First-principles data

- La₂HfO₅ (space group C2/c, monoclinic): DFT (PBEsol) (remark: without LO-TO splitting) top zone-centre optical mode 719 cm-1
- TiWIr₆ (space group P4/mmm, tetragonal): PET-OMat-S (machine-learned potential) formation energy -0.56 eV per atom
- Cd₂Mg₂ZnSe₅ (space group R3m, rhombohedral): r2SCAN meta-GGA (remark: without LO-TO splitting) top zone-centre optical mode 319 cm-1
- MgCu2GeTe4 (space group I-42m), +4.5% biaxial strain in the (001) plane: r2SCAN meta-GGA strain energy per atom 20.08 meV atom⁻¹, mean biaxial stress (tension positive) 2.419 GPa
- Y₃PTe₂ (space group P3̄m1, trigonal): PBEsol+SOC (remark: doubtful: it includes the strain energy of another functional's geometry) formation energy -1.52 eV per atom
- Li₅NI₂ (space group Immm, orthorhombic): r2SCAN meta-GGA formation energy -1.03 eV per atom
- Mn₃Co₄Ge (space group I4/mmm, tetragonal): HISS calculated bandgap energy 0.00 eV
- LaTi₂Zn (space group P4/mmm, tetragonal), cell parameters taken from LaSc₂Zn: AM05 average Fermi velocity 1.989 10⁵ m/s